{"formula": "MgIn₂SnO₆", "sg": "#146", "xc": "r2SCAN", "modulus of rigidity [GPa]": 76.8, "Young's modulus E [GPa]": 199, "Poisson's ratio": 0.30, "ρ [g/cm3]": 6.51, "bulk modulus (K) [GPa]": 161, "elastic anisotropy index Aᵁ": 0.15}